Calculated properties

bare TiN(100), reaction AlH3(NMe3) → AlH3* + NMe3* (AlH3(NMe3) = trihydrido(trimethylamine)aluminium), 1.16 nm² cell, gas at 10 Pa / transition-state theory on r2SCAN+rVV10 (remark: this method missed its lab check on sticking probabilities; a lower path may exist; its electronic state is in doubt; the saddle may be that of another motion) / Arrhenius activation energy for reaction from the adsorbed state (250 °C) 0.58 eV / log₁₀ of the Arrhenius prefactor for the surface reaction starting from the adsorbed state, in s⁻¹, at 250 °C 13.9 / log10 of the forward rate constant from the adsorbed state (s⁻¹) at 250 °C 8.3 / log10(k_rev/s⁻¹) at 250 °C 6.2 / log10 of the forward rate per site in s⁻¹ at 250 °C, ignoring the reverse reaction 4.4
a-SiO2 with a surface OH coverage of 4.1 per nm², reaction [C2H3O2]* + Mo(MeCp)(CO)2(NO) → [C2H3O2]Mo(MeCp)(CO)(NO)* + CO (Mo(MeCp)(CO)2(NO) = dicarbonyl(methylcyclopentadienyl)(nitrosyl)molybdenum) at a full inhibitor layer of acetic acid (bound by AcOH + OH* → C2H3O2* + H2O; 3.4 per nm²), less one molecule per cell,, 1.45 nm² cell / optB88-vdW//r2SCAN+rVV10 (remark: not checked against measurements; one patch of a glass that a learned potential made; the slab has a lower form) / ΔE, separated reactants → adsorbed products 0.56 eV
monoclinic HfO2(001) (aminated, bridging NH2: 3.8 nm⁻², bridging OH: 3.8 nm⁻²), HfCl4 adsorbed, 1.06 nm² cell / transition-state theory on optB88-vdW//r2SCAN+rVV10 (remark: not checked against measurements; the slab has a lower form) / k_B T² d ln k_des/dT for molecular desorption at 250 °C 2.05 eV / log10 k_des (k_des in s⁻¹) for desorption of the intact molecule at 150 °C -7.0 / log10 k_des (k_des in s⁻¹) for desorption of the intact molecule at 250 °C -2.3 / log10 k_des (k_des in s⁻¹) for desorption of the intact molecule at 350 °C 0.8 / log10 k_des (k_des in s⁻¹) for desorption of the intact molecule at 450 °C 3.1
bare Ru(0001) surface, reaction MoOCl4 → MoCl4* + O*, 1.01 nm² cell / RPBE//r2SCAN+rVV10 (remark: not checked against measurements) / reaction energy from the separated reactants to the adsorbed products, with the surface annealed -2.14 eV
bare Mo(110) surface, reaction Mo(CO)6 → Mo(CO)5* + CO* at a full inhibitor layer of diethyl sulfide (bound by Et2S → C2H5S* + C2H5*; 2.6 per nm²), 1.54 nm² cell / r2SCAN+rVV10 (remark: not checked against measurements; other bonds change too; the inhibitors move aside, over an unknown barrier; the top may be a constrained point on the way into the layer) / transition-state energy relative to the separated reactants 0.74 eV / increase in TS energy caused by the inhibitor, relative to the uninhibited surface, each at its best site 6.05 eV
bare W(110) surface, reaction HfCp(NMe2)3 → C11H22HfN3* + H* (by C-H scission; HfCp(NMe2)3 = (cyclopentadienyl)tris(dimethylamido)hafnium) at a full inhibitor layer of butanethiol (bound by BuSH → C4H9S* + ½ H2; 6.1 per nm²), less one molecule per cell,, 1.48 nm² cell / rev-vdW-DF2//r2SCAN+rVV10 (remark: not checked against measurements; from a constrained structure, not a true saddle; the reference layer relaxed to a lower form) / transition-state energy relative to the separated reactants 4.88 eV / energy barrier with respect to the adsorbed state 5.43 eV / increase in TS energy caused by the inhibitor, relative to the uninhibited surface, each at its best site 7.55 eV
bare Cu(111) surface, (ethylcyclopentadienyl)(pyrrolyl)ruthenium adsorbed on a full inhibitor layer of aniline (bound by aniline → C6H6N* + ½ H2; 5.4 per nm²), less one molecule per cell,, 1.48 nm² cell, gas at 10 Pa / transition-state theory on optB88-vdW//r2SCAN+rVV10 (remark: not checked against measurements; with estimated vibrations) / base-10 logarithm of the equilibrium fractional coverage of the intact adsorbate at 250 °C, without reactions -7.5